At the DFT-HSE06 level, orthorhombic InGa5Sb3Bi3 [No. 25] shows a calculated band gap of 0.00 eV.

According to r²SCANh, CsCd2BO3Cl2 [R32] has a calculated band gap of 3.91 eV.